Formula & Symmetry & Case & Functional & Remark & E$_f$ (close antisite pair) [eV] \\
\hline
parkerite-type Rh$_3$Bi$_2$Se$_2$ & - & Bi_Rh–Rh_Bi double antisite, charge: 0 & r²SCAN & ends as another defect, in which an exchanged atom lies far from the site that it was given & 2.91 \\
Mn2Al3 & P4132 & Al and Mn on each other's sites, charge: 0 & r²SCAN & - & 0.30 \\
Nb1 O1 & Pm-3m & Nb_O–O_Nb double antisite, charge: 0 & r²SCAN & ends as another defect, in which an exchanged atom lies far from the site that it was given & 3.61 \\
In3GaSb4 & P-43m & Ga and In on each other's sites, charge: 0 & r2SCAN+rVV10 & - & -0.06 \\
Gd2 Mo2 O7 & I4$_1$/a & Gd_Mo–Mo_Gd double antisite, charge: 0 & r2SCAN+U & - & 2.48 \\
Al2 C1 Nb3 & P4$_1$32 & Al_Nb–Nb_Al double antisite, charge: 0 & r²SCAN & - & 2.95 \\
Mn1 O4 Se1 & Pnma & O_Se–Se_O double antisite, charge: 0 & r2SCAN+U & - & 6.80 \\
Pd1 Si1 Ti1 & Pnma & Pd_Ti–Ti_Pd double antisite, charge: 0 & r²SCAN & - & 2.31 \\